DFT results

Crystal  Symmetry  Case  Method  Remark  Formation energy [eV/atom]
orthorhombic Rh2La2MgLiSi4  #21  -  PET-OMat-S (machine-learned potential)  -  -0.74
orthorhombic Ga2Ag3Ni3  #47  -  SOGGA11  -  -0.06
rhombohedral Cu3AuMg2  #166  -  PET-OMat-S (machine-learned potential)  -  -0.24
Cs2Rb2TeSe  Imma  -  DFT-PBEsol  -  -1.03
V2Mn2C3  C2/m  -  DFT-r2SCAN  -  -0.37
TiTaS2Se2  C2/m  -  rev-vdW-DF2  -  -1.16
tetragonal NbZr2Ge2  #127  -  AM05  doubtful: it includes the strain energy of another functional's geometry  -0.83
monoclinic Ga3In5As8  #12  -  SevenNet-0 (machine-learned potential)  -  -0.08
rhombohedral SnSiC3  #160  -  rev-vdW-DF2  -  0.90
Rb2SbSeCl5  I4mm  -  DFT-r2SCAN  -  -1.37
rhombohedral Be2KBO3Cl2  #155  -  DFT-r2SCAN  -  -2.57
triclinic Pt2Ta3ZrGe4  #1  P1-ordered, unlike-pair fraction 44%  DFT-r2SCAN  -  -0.45
BiSbSe2Te  P3m1  -  vdW-DF3-opt2  -  -0.29
monoclinic CuAgCo6  #12  -  DFT-PBEsol  -  0.25
orthorhombic Mg6Ba2Si2Ge  #46  -  DFT (LDA)  doubtful: it includes the strain energy of another functional's geometry  -0.32
monoclinic Pb4AuAgLa4  #8  -  DFT-PBEsol  -  -0.59
Nb2Ag  I4/mmm  -  DFT-PBEsol  -  0.11
trigonal HgZn7Se7Te  #156  -  PET-OMat-S (machine-learned potential)  -  -0.59
Hf3S3Se2Te  P3m1  -  rev-vdW-DF2  -  -1.44
tetragonal AgPt6Fe  #123  -  rMS-RPBEl  doubtful: it includes the strain energy of another functional's geometry  -0.13
cubic Au2LiF4  #227  -  SevenNet-l3i5 (machine-learned potential)  -  -1.25
orthorhombic MnCo  #62  -  DFT-PBEsol  -  -0.07
monoclinic TiSrSb2O8  #15  -  DFT-r2SCAN  -  -2.17
tetragonal NiLuSi  #109  -  OFR2  doubtful: it includes the strain energy of another functional's geometry  -0.80
tetragonal TaCaNO2  #99  -  SevenNet-l3i5 (machine-learned potential)  -  -2.31
cubic PbRhTiLi  #216  -  DFT-HSE06  -  -0.57
trigonal Al2CuGeO6  #164  -  r²SCAN+D3(BJ)  -  -2.18
orthorhombic Bi2SrS4  #63  -  DFT (LDA)  doubtful: it includes the strain energy of another functional's geometry  -1.04
rhombohedral V6C3N  #146  -  WC  doubtful: it includes the strain energy of another functional's geometry  -0.73
Na2ZnSnSe4  I-42m  -  AM05  -  -0.75
Hg3Zn3S4Te2  P3m1  -  DFT-r2SCAN  -  -0.43
tetragonal Al2OsB2  #127  -  DFT-r2SCAN  -  -0.27